Simulation summary

Within r2SCAN, W2N [P63/mmc] is found to have a ⟨ε_2^inter⟩ (λ = 800–2500 nm) of 14.0, a mean absorption cross section per unit volume of a small sphere in water at wavelengths from 700 to 1350 nm of 6.6 μm² per μm³ and a mean absorption cross section per unit volume of a small sphere in water at wavelengths from 400 to 700 nm of 11.3 μm² per μm³.
Within r2SCAN, SnZn₂GeN₄ [I4̄] (temperature: 300) is found to have a lattice thermal conductivity along the most conductive direction at room temperature (BTE, r2SCAN) of 47.70 W/(m·K), a κ_L (avg., isotopically pure, 300 K, r2SCAN-BTE) of 50.68 W/(m·K), a r2SCAN BTE 4ph share of heat-carrying phonon scattering at room temperature of 3.7 %, a mean free path above which phonons carry half of the heat at room temperature (Boltzmann transport, r²SCAN) of 281.7 nm, a lattice thermal conductivity along the a axis at room temperature from the Boltzmann transport equation with r2SCAN of 46.29 W/(m·K) and a b-axis κ_l at room temperature obtained by solving the BTE with the r²SCAN functional of 46.29 W/(m·K).